Simulation summary

At the PBEsol level, AuCuF6 (No. 148) (under +4.5% shear between [0001] and [11-20]) shows a lowest Γ-point phonon frequency excluding acoustic modes (imaginary reported as negative) of 51.51 cm^-1.
At the r2SCAN level, InAl2GaBAs5 (No. 8) (biaxial ε_∥ = +1%, (001) plane) shows a V/N of 22 A^3/atom.